We ran ωB97M-V//ωB97X-D3(BJ) on the gas-phase dissociation GaCl2(NH2)⁻ → GaCl2 + NH2⁻ (remark: not checked against measurements) and found that its ΔE of dissociation at 0 K is 4.14 eV.
When the gas-phase dissociation GaH(OEt)⁺ → Ga(OEt)⁺ + H is calculated with ωB97M-V//ωB97X-D3(BJ) (remark: not checked against measurements), the ΔE of dissociation at 0 K is 2.92 eV.
When gas-phase F⁻ elimination from BF2(NH3)⁻ (a complex of weakly interacting fragments) to form BF(NH3) is calculated with ωB97M-V//ωB97X-D3(BJ) (remark: not checked against measurements; a ligand is only loosely held, with no true bond), the ΔE of dissociation at 0 K is 2.87 eV.
When the unimolecular decomposition of the free NbBr2 cation to Br + NbBr⁺ is calculated with ωB97M-V//ωB97X-D3(BJ) (remark: not checked against measurements), the ΔE of dissociation at 0 K is 3.44 eV.